Calculated properties

1. perovskite compound SrTiO$_{3}$, (111) film clamped to the lattice of CaRuO3, space group P-1, pseudocubic axes a ≤ b ≤ c: LDA (remark: not checked against measurements) unit-cell dimension a 3.808 Å, unit cell parameter b 3.822 Å, unit-cell dimension c 3.832 Å, volume per formula unit 55.72 Å3, average cation–anion–cation bond angle between linked octahedra 168.6 degrees, largest absolute difference between a cell angle and 90° 1.6 degrees
2. Y$_{5}$Pd$_{2}$In$_{4}$ in Pbam, no. 55, lattice parameters ordered b > a > c: r²SCAN unit cell dimension a 8.064 Å, unit-cell parameter b 18.218 Å, cell length c 3.652 Å
3. wurtzite-type AlN with calcium substituted on 16.7% and hafnium on 16.7% of the cation sites, (0001) layer biaxially strained by +3%, one Al$_{32}$Ca$_{8}$Hf$_{8}$N$_{48}$ quasirandom cell, no configurational averaging: PBEsol (remark: not checked against measurements) a-axis length 3.402 Å, cell length c 4.948 Å
4. sphalerite-type ZnO with Mg occupying 50% of the cation sublattice, zero external stress, random alloy modelled by one Zn$_{24}$Mg$_{24}$O$_{48}$ SQS: r²SCAN (remark: not checked against measurements) a-axis length 4.555 Å